Computed values

GGA-PBE run on B2 YTl (210) finished: work function Φ = 3.5 eV
PBEsol against the same structure run on cubic barium titanate, compare: structure finished: PBEsol energy above the lower-energy polymorph reported for this attempt = 4 meV/atom
Our DFT code (PBEsol) run on MgO: MgO with 2 B and 1 N added, and 1 Mg and 1 O removed, in charge state +1, structure eb0603 finished: energy referenced to the starting point = -0.43 eV
r²SCAN run on tetragonal LaRhP (I4₁md) finished: crystal density = 7.35 g/cm³, energy relative to competing phases = -20 meV/atom, cohesion energy = 5.65 eV/atom, Fermi-level density of states = 0.49 per eV per atom
GGA-PBE run on 10 nm thick TiN with Sc-decorated Σ5(210) grain boundaries finished: energy of solution of a Cu atom = 0.832 eV, energy barrier for Cu migration = 0.979 eV, grain boundary formation energy = 1.63 J m⁻²
HSE (33% exact exchange) defect energies in mass action run on lithium-doped ZnSe with a dopant concentration of 10^17.7 cm⁻³, grown at 1000 °C and anion share 0.95 finished: log10 of the free hole concentration p in cm⁻³ = 17.49, log10(compensating charge concentration [cm^-3]) = 16.24
r²SCAN run on orthorhombic IrPS (Pca2₁) finished: enthalpy of formation = -0.9 eV/atom
r2SCAN+rVV10 run on hexagonal LaB₂N₃ (10-10) (P6/mmm) finished: semilocal IP = 4.73 eV, semilocal electron affinity χ = E_vac − EC = 4.55 eV
r2SCAN+rVV10 run on matlockite (lead chlorofluoride) finished: magnetic moment = 0.0 μ_B/atom
r2SCAN+rVV10 run on monoclinic Ca₂P₂Se₆ (P2₁/c) finished: crystal density = 4.02 g/cm³, cohesion energy = 3.80 eV/atom
r²SCAN run on cubic Ca₄SiP₄ (P-43n) finished: enthalpy of formation = -1.2 eV/atom
r²SCAN run on PrNiGe (P4/nmm), (001) surface, no spin finished: work function Φ = 2.2 eV
r²SCAN run on orthorhombic Cs₂Ag₂SnS₄ (Pccm) finished: volume per atom = 29 A^3/atom
GGA-PBE run on millerite (NiS) (R3m), (10-10) surface, no spin finished: surface energy = 0.6 J m⁻²
r²SCAN run on rhombohedral barium uranate (R-3m) finished: calculated band gap = 2.1 eV
r²SCAN run on tetragonal thallium orthosilicate (I-4) finished: magnetic moment = 0.0 μ_B/atom
r²SCAN run on tetragonal TaAu₂ (001) (P4/nmm) finished: work function Φ = 4.9 eV
r2SCAN+rVV10 run on orthorhombic Si₂O₃S (Ima2) finished: volume per atom = 17 A^3/atom
r2SCAN+rVV10 run on trigonal PbMgI₄ (P-3m1) finished: volume per atom = 38 A^3/atom
HSE06+D3 run on PbFCl-type lead fluoroiodide finished: magnetic moment = 0.0 μ_B/atom
VASP (PBEsol with hybrid band edges) run on zinc-doped GaP with a dopant concentration of 10^17 cm⁻³, grown at 900 °C and anion share 0.6 (remark: in holes, at the solubility limit) finished: doping limit in cm⁻³ (log10) = 19.29
GGA-PBE run on BaSrIrAg (Pmmn) finished: volume per atom = 31 A^3/atom
Our DFT code (PBEsol) run on AlN: AlN with 1 C, 2 Sc and 1 H added, and 2 Al and 1 N removed, in charge state +1, structure 0d0e43 finished: energy referenced to the starting point = -0.89 eV
r²SCAN run on tetragonal InSnF₃ (P4/nmm) finished: electron effective mass m* = 0.64 mₑ
r2SCAN+rVV10 run on hexagonal TlScS₂ (0001) (P6₃/mmc), against: TiO2 finished: semilocal IP = 3.80 eV, semilocal electron affinity χ = E_vac − EC = 2.64 eV
r²SCAN run on D022 NbAl3 (I4/mmm) finished: magnetic moment = 0.0 μ_B/atom
evGW0 run on brucite magnesium hydroxide finished: calculated band gap = 8.7 eV
r2SCAN+rVV10 run on tetragonal SrCoN (P4₂/mmc) finished: crystal density = 5.32 g/cm³, energy relative to competing phases = -12 meV/atom, cohesion energy = 4.53 eV/atom, Fermi-level density of states = 0.06 per eV per atom
r²SCAN run on tetragonal Pt₃Si (112) (I4/mcm) finished: work function Φ = 5.2 eV
r2SCAN+rVV10 run on trigonal LaTiSbO₆ (P312) finished: largest principal effective mass of holes = 12.32 mₑ, energy separation between the highest and second-highest valence bands at the VBM k-point = 0.30 eV, minimum CB to CB+1 separation ΔE_min around the CBM = 0.69 eV, smallest energy separation to the next band among states near the valence band maximum = 0.00 eV
r2SCAN+rVV10 run on cubic YWTc₂ (Fm-3m) finished: crystal density = 11.65 g/cm³, energy relative to competing phases = 202 meV/atom, cohesion energy = 6.43 eV/atom, Fermi-level density of states = 0.88 per eV per atom
B3LYP-D3(BJ) energies with OrbMol vibrations in transition-state theory run on SiH3N(CH3)2 at a temperature of 120 °C finished: log10 of the oxide selectivity = 8.58